Simulation summary

tetragonal SrPt₂InSi [#129] by r2SCAN -> ε_2 at 3 eV excluding the intraband (Drude) term 6.2, ε_2 at 5 eV excluding the intraband (Drude) term 5.7